Computed values

crystal  case  functional  remark  result
SiH₃* on Co/Si-terminated CoSi(100)  in-plane cell area 1.17 nm²  rev-vdW-DF2  not checked against measurements; at best metastable in rev-vdW-DF2  average formation energy per adsorbed species at 7.7 per square nanometre, relative to SiH₄ and H₂ in the gas phase -0.67 eV; average formation energy per adsorbed species at 10.2 per square nanometre, relative to SiH₄ and H₂ in the gas phase -0.10 eV
clean NiAl(110)  N atom (bonded to 2 C and Sn, and to Al of the surface; N-C 1.47 Å, N-Sn 2.45 Å, N-surface Al 1.98 Å; one of 2 alike) of intact adsorbed Sn(NMe2)4, adsorption density 1.08 nm⁻²  RPBE ΔSCF on r2SCAN+rVV10 geometries  not checked against measurements; partly dissociated, with a bond stretched by over 18%  work-function-corrected N 1s binding energy shift (adsorbate-free surface Φ added) from N bonded to 2 C and Sn in tetrakis(dimethylamido)tin(IV) vapour -0.78 eV
the gas-phase reaction SiI3N(C(CH3)(NCH(CH3)2))(CH(CH3)2) → SiI3N(C(CH3)(NCH(CH3)2))(CHCH3) + CH3  -  a collision-limit estimate on ωB97M-V//PBE0-D3(BJ) with Lindemann falloff  not checked against measurements  log₁₀ kub (s⁻¹), upper bound at T = 300 °C and p(N₂) = 100 Pa -10.1
dissociation of adsorbed HCHO into adsorbed HCO and an adsorbed H atom on Si-terminated IrSi(011) (axes b < a < c)  -  harmonic transition-state theory on RPBE//rev-vdW-DF2  -  log10 of the forward rate coefficient in s⁻¹ at 200 °C 6.7; log10 of the forward rate coefficient in s⁻¹ at 300 °C 7.8; log10 of the forward rate coefficient in s⁻¹ at 400 °C 8.6; 300 °C reverse rate constant per site at unit coverages, log10(k/s⁻¹) 8.1; log₁₀ of the surface reaction probability per collision from the gas phase at 300 °C -0.3
reaction of AlH(CH₃)₂ with HI to form Al(CH₃)₂I and H₂ in the gas phase  -  ωB97M-V//ωB97X-D3(BJ)  -  ΔrH(298 K) -145.6 kJ mol⁻¹; Gibbs free energy of reaction at 100 °C and 1 bar -136.1 kJ mol⁻¹; Gibbs free energy of reaction at 200 °C and 1 bar -133.7 kJ mol⁻¹; Gibbs free energy of reaction at 300 °C and 1 bar -131.5 kJ mol⁻¹; Gibbs free energy of reaction at 400 °C and 1 bar -129.3 kJ mol⁻¹
Si(100)-(2×1), with one H on each dimer atom  In atom (bonded to H and 3 Cl) of intact adsorbed InCl3, coverage 0.85 per nm²  HSE06 ΔSCF on r2SCAN+rVV10 geometries  its lab check passed, but had no case like this; its calibration, in a metal, may not carry over; at best metastable, as a reacted form is lower; less sure, as electrons probably drifted into a level that the hole pulls down  In 3d5/2 BE (vs. E_vac of the adsorbate-free surface, one-point calibration to experiment) 450.61 eV
(101)-oriented α-cristobalite SiO₂ with a single-silanol surface concentration of 4.9 × 10¹⁴ cm⁻²  O atom (in C4H13HfN2O; bonded to H and Hf; accepting an H bond from O) of the adsorbed product of the step O-Hf(C5H5)(NMe2)2* + H2O → O-Hf(NMe2)2(OH)* + CpH (earlier: HfCp(NMe2)3 binds at O-H and loses NMe2 as HNMe2), adsorption density 0.61 nm⁻²  HSE06 ΔSCF on r2SCAN+rVV10 geometries  its lab check passed, but had no case like this; the product may have lower forms  O 1s BE (vs. E_vac of the adsorbate-free surface, one-point calibration to experiment) 537.47 eV; XPS chemical shift of O 1s from the substrate component -0.48 eV
clean (110) surface of tungsten  reaction SiH2(NEt2)2 → SiH(NEt2)2* + H* (SiH2(NEt2)2 = bis(diethylamino)silane) at a full inhibitor layer of (dimethylamino)trimethylsilane (bound by SiMe3(NMe2) → SiC5H14N* + ½ H2; 2.0 per nm²), less one molecule per cell,, surface cell area 1.48 nm², p = 10 Pa  transition-state theory on optB88-vdW//r2SCAN+rVV10  not checked against measurements; assumes that the H is carried off; with estimated vibrations  log10 of net reaction events per site per second at 150 °C, disregarding competing reactions 4.3; log10 of net reaction events per site per second at 250 °C, disregarding competing reactions 4.2; log10 of net reaction events per site per second at 350 °C, disregarding competing reactions 4.2